r2SCAN with HSE06 band edges predicts that a Cl dopant on an O site in λ-PrBO3 (site 4c at 0.1 0.25 0.57) has a zero phonon line (hole capture at charge -1) of 3.97 eV, a relaxation energy (hole capture at charge -1) of 1.83 eV, a mean phonon energy (hole capture at charge -1) of 96 meV, a lower bound on the Huang Rhys factor (hole capture at charge -1) of 19.0, a classical barrier to nonradiative capture (hole capture at charge -1) of 0.63 eV and an emission peak if radiative (hole capture at charge -1) of 2.14 eV.
r²SCAN gives a neutral vacant S site in RuPS (P2_1/c) (S-rich) a change of net moment of 0.0 μB.
r²SCAN gives the (001) surface of TiV2C2 (Immm) (ending in Ti over C) a work function of 3.17 eV.
r²SCAN gives the (110) facet of Sn2ZnCdCu4S8 (P-42m) (terminated by half a plane of Cu4S4 over CdZnSn2S4) a work function of 5.48 eV.
r2SCAN+rVV10 predicts that the (512) facet of Ca2SrBa3Te6 (C2/m) (terminated by Ba2SrCaTe4 (out of Ca2SrBa3Te6) over Ca2SrBa3Te6 and, on the other side, terminated by BaCaTe2 (out of Ca2SrBa3Te6) over Ca2SrBa3Te6) has a mean surface energy of 0.62 J/m² and a mean tensile surface stress averaged over directions of 0.4 N/m.
r2SCAN with HSE06 band edges predicts that Sb on Ge's site in Y3CuGeS7 (P63) has a transition level above valence band (+1/0) of 1.58 eV, a transition level below conduction band (+1/0) of 1.27 eV, a transition level above valence band (0/-1) of 1.76 eV and a transition level below conduction band (0/-1) of 1.10 eV.
r²SCAN gives the (10-10) facet of GaMnSm3S7 (P6_3) (terminated by half a plane of Mn over 2 S, from the bulk band edges) (remark: 4f levels left out) an ionization potential of 4.96 eV.
r2SCAN+rVV10 gives TaFe2Te3 (P2_1/m) a states at Fermi level with spin-orbit coupling of 0.21 per eV per atom.
r2SCAN+rVV10 gives a random alloy of Ge0.625Pb0.375Se (Pnma) a mean nearest neighbour distances (Ge–Se) of 2.57 Å and a mean nearest neighbour distances (Pb–Se) of 2.87 Å.
r²SCAN gives the (110) facet of PdRhNb6 (Pm-3) (terminated by half a plane of Nb over 2 Nb and RhPd) an outer atoms move out from slab middle (Nb) of -0.29 Å.
HSE06 gives the (010) facet of NaKGeO3 (Pna2_1) (terminated by K over O, from the bulk band edges) an ionization potential of 4.60 eV.
r²SCAN predicts that the (110) surface of ZrTa2C (Cmmm) (ending in Zr over Ta and, on the other side, ending in Ta over C) has a mean surface energy of 2.71 J/m² and a mean tensile surface stress averaged over directions of 1.7 N/m.
r2SCAN+U gives a random alloy of MgTiCrO4 (P1) a formation energy of -2.87 eV per atom.
r2SCAN with HSE06 band edges predicts that Co on Ge's site in CdGeAsP (I212121) has a unpaired electrons (charge +1) of 0.00, a unpaired electrons (charge 0) of 1 and a unpaired electrons (charge -2) of 3.
r2SCAN+rVV10 with HSE06 band edges gives Ge on As's site in stibioclaudetite (SbAsO3) (P21/c) (remark: further charges may be stable) an emission width at 300 K (electron capture at charge 0) of 0.60 eV.
r2SCAN+rVV10 with HSE06 band edges predicts that a La dopant on a Ba site in Ba2SiSe4 (P2_1/m) (site 2e at 0.21 0.25 0.04, in the growth that favours it most) (remark: further charges may be stable) has a formation energy with Fermi level in mid gap of 0.31 eV.